| Formula | Space group | Functional | Result |
|---|---|---|---|
| SbOF3 | Cmcm | r2SCAN+rVV10 | Sb 5s orbital occupancy per atom 0.6; barycentre of the filled part of the Sb 5s band referenced to the valence band edge Ev -8.69 eV; Sb 5p orbital occupancy per atom 0.9; barycentre of the filled part of the Sb 5p band referenced to the valence band edge Ev -5.18 eV; O 2p orbital occupancy per atom 5.2; barycentre of the filled part of the O 2p band referenced to the valence band edge Ev -1.74 eV |
| Zn2TeO5 | C2/c | DFT (r2SCAN) | O 2p orbital occupancy per atom 5.2; barycentre of the filled part of the O 2p band referenced to the valence band edge Ev -2.88 eV |
| Li2YAcTe4 | P2/m | r2SCAN+rVV10 | Te 5p orbital occupancy per atom 4.7; barycentre of the filled part of the Te 5p band referenced to the valence band edge Ev -1.77 eV |
| Ag₄AlCa₂Ga₃ | P-4m2 | DFT (r2SCAN) | Ag 4d orbital occupancy per atom 9.7; occupied Ag 4d band centre relative to EF -5.42 eV; Ga 4s orbital occupancy per atom 1.5; occupied Ga 4s band centre relative to EF -6.39 eV; Ga 4p orbital occupancy per atom 2.7; occupied Ga 4p band centre relative to EF -2.50 eV |
| CdF₆Zn₂ | C2/m | DFT (r2SCAN) | Cd 4d orbital occupancy per atom 10; barycentre of the filled part of the Cd 4d band referenced to the valence band edge Ev -5.38 eV; Zn 3d orbital occupancy per atom 10; barycentre of the filled part of the Zn 3d band referenced to the valence band edge Ev -2.90 eV; F 2p orbital occupancy per atom 5.8; barycentre of the filled part of the F 2p band referenced to the valence band edge Ev -2.67 eV |
| Nb₂TaTe₆ | C2/m | r2SCAN+rVV10 | Ta 5d orbital occupancy per atom 4.0; occupied Ta 5d band centre relative to EF -2.98 eV; Nb 4d orbital occupancy per atom 4.3; occupied Nb 4d band centre relative to EF -2.41 eV; Te 5s orbital occupancy per atom 1.8; occupied Te 5s band centre relative to EF -11.45 eV |
| B₂C₂Ho | P4/mbm | DFT (r2SCAN) | Ho 5d orbital occupancy per atom 1.8; B 2p orbital occupancy per atom 2.3; C 2p orbital occupancy per atom 3.4; occupied C 2p band centre relative to EF -5.66 eV |
| Bi₂KRb₂ | C2/c | r2SCAN+rVV10 | Bi 6p orbital occupancy per atom 4.1; occupied Bi 6p band centre relative to EF -1.35 eV |
| BaSrCoWO6 | R3m | r2SCAN+U | Ba 5p orbital occupancy per atom 5.9; barycentre of the filled part of the Ba 5p band referenced to the valence band edge Ev -10.84 eV; Co 3d orbital occupancy per atom 7.2; barycentre of the filled part of the Co 3d band referenced to the valence band edge Ev -2.54 eV; W 5d orbital occupancy per atom 3.0; barycentre of the filled part of the W 5d band referenced to the valence band edge Ev -4.79 eV |
| Ti₂O(PO₄)₂·2H₂O | P-1 | DFT (r2SCAN) | Ti 3d orbital occupancy per atom 1.9; barycentre of the filled part of the Ti 3d band referenced to the valence band edge Ev -3.56 eV; H 1s orbital occupancy per atom 0.3; barycentre of the filled part of the H 1s band referenced to the valence band edge Ev -7.07 eV; P 3p orbital occupancy per atom 1.0; barycentre of the filled part of the P 3p band referenced to the valence band edge Ev -5.19 eV |
| La₅Sc₄ | I4/mmm | DFT (r2SCAN) | La 5d orbital occupancy per atom 2.5; occupied La 5d band centre relative to EF -0.96 eV; La 4f orbital occupancy per atom 0.1; occupied La 4f band centre relative to EF -0.55 eV; Sc 3d orbital occupancy per atom 1.6; occupied Sc 3d band centre relative to EF -0.76 eV |
| C₃Ge₃Hf₂Ti₄ | C2/c | DFT (r2SCAN) | Hf 5d orbital occupancy per atom 3.0; Ti 3d orbital occupancy per atom 2.8; occupied Ti 3d band centre relative to EF -2.67 eV; Ge 4s orbital occupancy per atom 1.4; occupied Ge 4s band centre relative to EF -8.85 eV; Ge 4p orbital occupancy per atom 2.9 |
| CeCr₆S₈ | R-3 | DFT (r2SCAN) | Ce 5d orbital occupancy per atom 1.5; Ce 4f orbital occupancy per atom 1.3; occupied Ce 4f band centre relative to EF -0.80 eV; Cr 3d orbital occupancy per atom 4.9; occupied Cr 3d band centre relative to EF -2.60 eV; S 3p orbital occupancy per atom 4.7 |
| Br₄CdKRb | P2₁/m | r2SCAN+rVV10 | Rb 4p orbital occupancy per atom 6.0; barycentre of the filled part of the Rb 4p band referenced to the valence band edge Ev -9.29 eV; K 3p orbital occupancy per atom 6.0; barycentre of the filled part of the K 3p band referenced to the valence band edge Ev -12.01 eV; Cd 4d orbital occupancy per atom 10; barycentre of the filled part of the Cd 4d band referenced to the valence band edge Ev -7.08 eV |
| CoIr₄La₂P₃ | P-4m2 | DFT (r2SCAN) | Ir 5d orbital occupancy per atom 7.9; occupied Ir 5d band centre relative to EF -3.68 eV; P 3p orbital occupancy per atom 3.5; occupied P 3p band centre relative to EF -5.38 eV |
| C₅H₆BrNO₄S | P2₁/c | r2SCAN+rVV10 | N 2p orbital occupancy per atom 1.9; barycentre of the filled part of the N 2p band referenced to the valence band edge Ev -7.54 eV; S 3p orbital occupancy per atom 1.8; barycentre of the filled part of the S 3p band referenced to the valence band edge Ev -6.60 eV; Br 4p orbital occupancy per atom 4.9; barycentre of the filled part of the Br 4p band referenced to the valence band edge Ev -2.10 eV |
| Ge₆Mn₄Y | I-42m | DFT (r2SCAN) | Ge 4p orbital occupancy per atom 2.8; occupied Ge 4p band centre relative to EF -3.43 eV |
| As₅Ba₈Br | I-4 | r2SCAN+rVV10 | Br 4p orbital occupancy per atom 5.8; barycentre of the filled part of the Br 4p band referenced to the valence band edge Ev -4.83 eV |
| BaBi₂CaHg | Cmc2₁ | r2SCAN+rVV10 | Bi 6p orbital occupancy per atom 4.6; occupied Bi 6p band centre relative to EF -2.05 eV |
| Hf4NiCuSb2 | Pm | DFT (r2SCAN) | Hf 5d orbital occupancy per atom 3.2; occupied Hf 5d band centre relative to EF -2.19 eV; Ni 3d orbital occupancy per atom 8.8; occupied Ni 3d band centre relative to EF -2.40 eV; Cu 3d orbital occupancy per atom 9.6; occupied Cu 3d band centre relative to EF -3.77 eV |
| AuBr₃Rb | C2/m | r2SCAN+rVV10 | Rb 4p orbital occupancy per atom 6.0; barycentre of the filled part of the Rb 4p band referenced to the valence band edge Ev -10.10 eV; Au 5d orbital occupancy per atom 9.4; barycentre of the filled part of the Au 5d band referenced to the valence band edge Ev -3.38 eV; Br 4p orbital occupancy per atom 5.5; barycentre of the filled part of the Br 4p band referenced to the valence band edge Ev -2.31 eV |
| AlPdScZn | F-43m | DFT (r2SCAN) | Sc 3d orbital occupancy per atom 2.1; occupied Sc 3d band centre relative to EF -2.15 eV; Pd 4d orbital occupancy per atom 9.3; occupied Pd 4d band centre relative to EF -3.60 eV; Zn 3d orbital occupancy per atom 9.9; occupied Zn 3d band centre relative to EF -7.71 eV |
| AgPd₄Sc | C2/m | DFT (r2SCAN) | Sc 3d orbital occupancy per atom 1.6; occupied Sc 3d band centre relative to EF -2.68 eV; Pd 4d orbital occupancy per atom 9.4; occupied Pd 4d band centre relative to EF -2.57 eV; Ag 4d orbital occupancy per atom 9.8; occupied Ag 4d band centre relative to EF -4.86 eV |
| diphosphorus pentasulfide (P₂S₅) | C2/c | r2SCAN+rVV10 | P 3p orbital occupancy per atom 2.8; S 3p orbital occupancy per atom 4.4; barycentre of the filled part of the S 3p band referenced to the valence band edge Ev -2.80 eV |
| CuYZn₃ | Cmcm | DFT (r2SCAN) | Y 4d orbital occupancy per atom 2.5; occupied Y 4d band centre relative to EF -2.09 eV; Cu 3d orbital occupancy per atom 9.8; occupied Cu 3d band centre relative to EF -3.26 eV; Zn 3d orbital occupancy per atom 10; occupied Zn 3d band centre relative to EF -7.44 eV |
| Ti2Pd2In | P42/mnm | DFT (r2SCAN) | In 5p orbital occupancy per atom 2.5; occupied In 5p band centre relative to EF -2.90 eV |
| Ga₄LaZn | P6/mmm | DFT (r2SCAN) | La 5d orbital occupancy per atom 2.3; occupied La 5d band centre relative to EF -2.31 eV; La 4f orbital occupancy per atom 0.2; occupied La 4f band centre relative to EF -1.52 eV; Zn 3d orbital occupancy per atom 10; occupied Zn 3d band centre relative to EF -7.53 eV |
| P₂STe₃Y₆ | C2/m | r2SCAN+rVV10 | Y 4d orbital occupancy per atom 2.1; P 3p orbital occupancy per atom 3.9; occupied P 3p band centre relative to EF -3.46 eV; Te 5s orbital occupancy per atom 1.6; occupied Te 5s band centre relative to EF -12.39 eV; Te 5p orbital occupancy per atom 4.6 |
| BaLa₂P | R3m | r2SCAN+rVV10 | P 3p orbital occupancy per atom 3.6; occupied P 3p band centre relative to EF -2.73 eV |
| BaCoDy₂O₅ | Immm | r2SCAN+U | O 2p orbital occupancy per atom 5.1; barycentre of the filled part of the O 2p band referenced to the valence band edge Ev -2.83 eV |
| Ca3Cu2Ag4 | C2/m | DFT (r2SCAN) | Cu 3d orbital occupancy per atom 9.9; occupied Cu 3d band centre relative to EF -2.65 eV; Ag 4d orbital occupancy per atom 9.9; occupied Ag 4d band centre relative to EF -5.11 eV |
| La₂Pt₄SbSn₃ | P-4m2 | DFT (r2SCAN) | La 5d orbital occupancy per atom 2.1; occupied La 5d band centre relative to EF -2.51 eV; La 4f orbital occupancy per atom 0.2; occupied La 4f band centre relative to EF -1.86 eV; Pt 5d orbital occupancy per atom 9.1; occupied Pt 5d band centre relative to EF -3.62 eV |